α-cristobalite SiO2(101) with 4.9 single silanols per nm², C atom (bonded to 3 H and N; one of 2 alike) of intact adsorbed AlH3(NEtMe2), coverage 0.61 per nm² by r2SCAN ΔSCF on r2SCAN+rVV10 geometries (remark: not checked against measurements) → core-level C 1s binding-energy shift (relative to C bonded to 3 H and N in gaseous AlH3(NEtMe2)) -0.34 eV, initial-state part of the C 1s shift (relative to C bonded to 3 H and N in gaseous AlH3(NEtMe2)) 0.18 eV, final-state (screening) part of the C 1s shift (relative to C bonded to 3 H and N in gaseous AlH3(NEtMe2)) -0.52 eV